First-principles data

Within PW91, ordered Zr0.6Ti0.4N [I4/mmm] is found to have a formation energy of -1.73 eV per atom.
Within rigid-ion Morse (force field), BST50 [P4/mmm] (+0.75% [001] uniaxial strain) is found to have a volume of 12.5 Å³ per atom.